Hf4BP3 (Pm-3m)
functional: vdW-DF3-opt1
volume: 16.7 Å³ per atom